Computed values

reaction Ir(cyclo[C(CHCH3)CHCHCHCH])* → Ir* + cyclo[C(CHCH3)CHCHCHCH]* on Si-terminated IrSi(011) (axes b < a < c)
functional: RPBE//rev-vdW-DF2
remark: the saddle is mainly another motion than the bond's breaking
activation barrier from the adsorbed reactant: 1.88 eV

surface reaction CH3CH(CH3)NCCH3_ads → CH3CH(CH3)NCCH2_ads + H_ads on NiSi(111), Ni/Si termination
functional: optB88-vdW//rev-vdW-DF2
remark: the same calculation in rev-vdW-DF2 missed its lab check
activation barrier from the adsorbed reactant: 1.20 eV